DFT results

## WMoS3Se, substitutional vanadium impurity at the W site in a sheet, on 1 of 6 sublattice sites
r2SCAN meta-GGA results
remark: doubtful
E_vac − EF: 6.02 eV

## RhPd4Ni4(110) surface in I4/mmm, 11.2 Å thick layer
WC results
E_vac − EF: 4.93 eV